DFT results

[rev-vdW-DF2] CH2C(C)C(ads) on Ru(10-15) (remark: this method missed its lab check): E_form using CH4 gas and H2 gas as references = 3.85 eV
[optB88-vdW//rev-vdW-DF2] CH2CH(CH2)O(ads) on Mo(110) (remark: the same calculation in rev-vdW-DF2 missed its lab check): formation energy (gas-phase references: CH4, H2O, H2) = 1.23 eV